At the HISS level, NaHSe (space group P21/m) (+2.25% shear strain between [001] and [010]) shows a calculated band gap of 4.0 eV.
According to MGGAC, Ca4N2HCl (space group R-3m) (on the lattice of Sr4N2HCl) has a calculated band gap of 2.9 eV.
At the HSE06+D3(BJ) level, Lu2CCl2 (space group R-3m) (+2% uniaxial strain along [1-100], other dimensions held) shows a calculated band gap of 1.7 eV.
At the HSE06 level, γ-Ni$_{3}$Mo ((010) in-plane biaxial strain of -1.2%) shows a calculated band gap of 0.0 eV.
At the HSE06 level, GaAl$_{5}$NP$_{3}$As$_{2}$ (space group Pm) shows a calculated band gap of 0.9 eV.
At the HSE06 level, Mo4IrRhCo2 (space group P4/mmm) shows a calculated band gap of 0.0 eV.
According to GAM, C$_{5}$H$_{9}$F$_{4}$Hg$_{2}$NO$_{2}$ (space group P1) has a calculated band gap of 2.6 eV.
According to HSE06, Sn$_{3}$CuAgAu$_{7}$ (space group Imm2) (under uniaxial strain of -1.2% in the [010] direction) has a calculated band gap of 0.0 eV.
According to HSE06, InGd$_{2}$O$_{2}$ (space group I4/mmm) has a calculated band gap of 0.0 eV.
According to HSE12s, C$_{10}$O$_{10}$Mn$_{2}$ (space group C2/c) (using the C$_{10}$O$_{10}$Tc$_{2}$ cell parameters) has a calculated band gap of 3.8 eV.
At the PBEsol+DMFT level, Ni$_{9}$Pt$_{2}$Co (space group P$\bar{3}$m1) ((0001) in-plane biaxial strain of -1%) shows a calculated band gap of 0.0 eV.
At the r2SCAN+rVV10 level, Rb2TaNbO6 (space group Imm2) shows a calculated band gap of 2.9 eV.
At the HSE06 level, InSeO3H (space group P-1) shows a calculated band gap of 3.6 eV.
At the HSE06 level, Re$_{3}$Si (space group Fm$\bar{3}$m) shows a calculated band gap of 0.0 eV.
At the HSE06 level, Hg$_{6}$S$_{5}$Se (space group C222) shows a calculated band gap of 0.2 eV.
According to r2SCAN+D3(BJ), CAuClSe (space group Cmcm) ((010) in-plane biaxial strain of -1.5%) has a calculated band gap of 1.9 eV.
At the HSE12s level, AuCu3-type YSn3 (space group Pm-3m) shows a calculated band gap of 0.0 eV.
At the sX-LDA level, PbP (space group R$\bar{3}$m) shows a calculated band gap of 0.0 eV.
At the WC level, MnZn (space group P4/mmm) (spins up-up-down) shows a calculated band gap of 0.0 eV.
According to GW (G₀W₀@PBEsol), B2 CoSi has a calculated band gap of 0.0 eV.
According to LAK, AgMo$_{3}$ (space group Pm$\bar{3}$n) has a calculated band gap of 0.0 eV.
At the HISS level, BiAg$_{8}$Ca$_{2}$Sb (space group P$\bar{4}$m2) (strained +2.25% in shear between [100] and [001]) shows a calculated band gap of 0.0 eV.
According to r2SCAN+D3(BJ), crystalline borazine (BNH$_{2}$) has a calculated band gap of 5.4 eV.
At the PBEsol level, GeSiO$_{4}$ (space group Cmmm) (using the SnSiO$_{4}$ cell parameters) shows a calculated band gap of 1.1 eV.